TaAl2(013) surface (Pnma, orthorhombic) by the study of adsorption in HSE06+D4 (starting from r2SCAN's structures) -> adsorption energy of H by HSE06+D4 -0.89 eV
ordered Hf0.5Ti0.5N(10-14) surface (R-3m, rhombohedral) by the study of adsorption in HSE06+D4 (starting from r2SCAN's structures) -> adsorption energy of H by HSE06+D4 -0.42 eV, adsorption energy of S by HSE06+D4 -1.81 eV, adsorption energy of H less that of S by HSE06+D4 1.39 eV
Hf2Ta2Al3(0001) surface (P6/mmm, hexagonal) by the study of adsorption in HSE06+D4 (starting from r2SCAN's structures) -> adsorption energy of H by HSE06+D4 -1.214 eV
Rb2NaBiSe4(110) surface (I-42m, tetragonal), slab: large by the study of adsorption in HSE06+D4 (starting from r2SCAN+rVV10's structures) -> adsorption energy of H by HSE06+D4 0.00 eV
AgCu2PS4(010) surface (Pmn2_1, orthorhombic) by the study of adsorption in HSE06+D4 (starting from r2SCAN's structures) (remark: at this coverage) -> adsorption energy of H by HSE06+D4 1.19 eV
ordered Cd0.25Zn0.75O(11-20) surface (P3m1, trigonal) by the study of adsorption in HSE06+D4 (starting from r2SCAN's structures) (remark: at this coverage) -> adsorption energy of H by HSE06+D4 -0.324 eV
Nb21S8 (I4/m), (110) surface by the study of adsorption in HSE06+D4 (starting from r2SCAN's structures) -> adsorption energy of H by HSE06+D4 -1.44 eV
Hf16C5N3(10-14) surface (R-3m, rhombohedral) by the study of adsorption in HSE06+D4 (starting from r2SCAN's structures) (remark: on one of two sides that nearly tie) -> adsorption energy of H by HSE06+D4 -0.98 eV, adsorption energy of N by HSE06+D4 -4.05 eV, adsorption energy of H less that of N by HSE06+D4 3.07 eV
AgAu7(111) surface (Fm-3m, cubic) by the study of adsorption in HSE06+D4 (starting from r2SCAN's structures) -> adsorption energy of H by HSE06+D4 0.09 eV, adsorption energy of CO by HSE06+D4 -0.37 eV, adsorption energy of H less that of CO by HSE06+D4 0.46 eV
Rh3InSnSe2(0001) surface (R-3m, rhombohedral), slab: large by the study of adsorption in HSE06+D4 (starting from r2SCAN+rVV10's structures) (remark: at this coverage) -> adsorption energy of H by HSE06+D4 -0.72 eV
YCuSb2(112) surface (P4/nmm, tetragonal) by the study of adsorption in HSE06+D4 (starting from r2SCAN's structures) -> adsorption energy of H by HSE06+D4 -0.18 eV
TiNb4C4(001) surface (I4/m, tetragonal) by the study of adsorption in HSE06+D4 (starting from r2SCAN's structures) -> adsorption energy of H by HSE06+D4 -0.98 eV
ThNBr (P4/nmm), (001) surface by the study of adsorption in HSE06+D4 (starting from r2SCAN+rVV10's structures) -> adsorption energy of H by HSE06+D4 2.14 eV
Ti3WC4 (R-3m), (01-18) surface by the study of adsorption in HSE06+D4 (starting from r2SCAN's structures) -> adsorption energy of H by HSE06+D4 -0.39 eV
Cu3Au2(121) surface (P4/m, tetragonal) by the study of adsorption in HSE06+D4 (starting from r2SCAN's structures) -> adsorption energy of H by HSE06+D4 -0.26 eV, adsorption energy of S by HSE06+D4 -1.31 eV, adsorption energy of H less that of S by HSE06+D4 1.06 eV
Bi2Si3O9(0001) surface (P6_3/m, hexagonal) by the study of adsorption in HSE06+D4 (starting from r2SCAN's structures) -> adsorption energy of H by HSE06+D4 0.52 eV
IrCuB(110) surface (Fdd2, orthorhombic) by the study of adsorption in HSE06+D4 (starting from r2SCAN's structures) -> adsorption energy of H by HSE06+D4 -0.68 eV, adsorption energy of S by HSE06+D4 -1.75 eV, adsorption energy of H less that of S by HSE06+D4 1.07 eV
ZrMo2Al4(101) surface (I4/mmm, tetragonal) by the study of adsorption in HSE06+D4 (starting from r2SCAN's structures) -> adsorption energy of H by HSE06+D4 -0.66 eV, adsorption energy of S by HSE06+D4 -2.36 eV, adsorption energy of H less that of S by HSE06+D4 1.70 eV
CaRu4B4(112) surface (I4_1/acd, tetragonal) by the study of adsorption in HSE06+D4 (starting from r2SCAN's structures) -> adsorption energy of H by HSE06+D4 -1.083 eV
Bi6TeO12(11-20) surface (R-3, rhombohedral) by the study of adsorption in HSE06+D4 (starting from r2SCAN's structures) -> adsorption energy of H by HSE06+D4 0.273 eV
Ir4Zn3Si(114) surface (I4/mmm, tetragonal) by the study of adsorption in HSE06+D4 (starting from r2SCAN's structures) -> adsorption energy of H by HSE06+D4 -0.89 eV, adsorption energy of CO by HSE06+D4 -2.73 eV, adsorption energy of H less that of CO by HSE06+D4 1.84 eV
CsAgSn3(001) surface (I4mm, tetragonal) by the study of adsorption in HSE06+D4 (starting from r2SCAN+rVV10's structures) -> adsorption energy of H by HSE06+D4 0.07 eV
titanium(III) nitride (TiN), (100) facet by the study of adsorption in HSE06+D4 (starting from r2SCAN's structures) -> adsorption energy of H by HSE06+D4 0.09 eV
Ta2BeSi(100) surface (P2_1/m, monoclinic) by the study of adsorption in HSE06+D4 (starting from r2SCAN's structures) -> adsorption energy of H by HSE06+D4 -1.01 eV